First-principles data

RPBE//rev-vdW-DF2 predicts that Al(CH3)Cp adsorbed on Al-terminated Al3Ta(110) (remark: the same calculation in rev-vdW-DF2 missed its lab check) has a formation energy, ΔE_form, using solid Al, CH4 gas and H2 gas as references of 7.10 eV.

optB88-vdW//rev-vdW-DF2 predicts that RuH(PF3)4 on the (0001) surface of ruthenium (remark: the same calculation in rev-vdW-DF2 missed its lab check; a bond is so stretched that an adsorbate may be little more than its pieces; some starts fell apart, so it may be short-lived) has a formation energy w.r.t. Ru(s) + HF(g) + PH3(g) + H2(g) of -10.30 eV.

r²SCAN+rVV10//rev-vdW-DF2 predicts that IrF2 adsorbed on Ir(111) (remark: the same calculation in rev-vdW-DF2 missed its lab check) has a formation energy, ΔE_form, using solid Ir, HF gas and H2 gas as references of 1.19 eV.

DD-PBE0 gives Cl interstitial in amorphous In-Ga-Zn-O (In:Ga:Zn = 5:1:6) (at a site where it rests at charge -1 as a chloride ion, with Cl bonded to Zn at 2.44 Å, Zn at 2.49 Å, In at 2.63 Å, In at 2.68 Å, Fermi level at the conduction band minimum, against ½Cl2) (remark: a learned potential made the glass; not checked against measurements; one site in one model) an energy required to form the defect in charge state -1 of 0.00 eV.

RPBE//rev-vdW-DF2 predicts that Ni(CO)2 adsorbed on Ni-terminated δ-Ni2Si(100) (axes b < a < c) (remark: the same calculation in rev-vdW-DF2 missed its lab check) has a formation energy w.r.t. Ni(s) + CH4(g) + H2O(g) + H2(g) of 2.81 eV.

optB88-vdW//rev-vdW-DF2 predicts that CH adsorbed on Al/Rh-terminated RhAl(110) (remark: the same calculation in rev-vdW-DF2 missed its lab check) has a formation energy ΔEf with respect to gaseous CH4 and H2 of 1.74 eV.

RPBE//rev-vdW-DF2 predicts that AlI2 on the (111) surface of molybdenum (remark: the same calculation in rev-vdW-DF2 missed its lab check) has a formation energy, ΔE_form, using solid Al, HI gas and H2 gas as references of -4.47 eV.

HISS gives oxygen interstitial in melt-quenched amorphous InGaZnO4 (3 K/ps) (at a site where it rests at charge 0 as a peroxide ion, with O bonded to Ga at 2.04 Å, Zn at 2.13 Å, In at 2.27 Å, and O bonded to In at 2.16 Å, In at 2.20 Å, Fermi level at the conduction band minimum, against ½O2) (remark: a learned potential made the glass; not checked against measurements, and a related check on crystals missed; one site in one model; includes a lasting rearrangement of the glass) an energy required to form the defect in charge state 0 of 0.42 eV.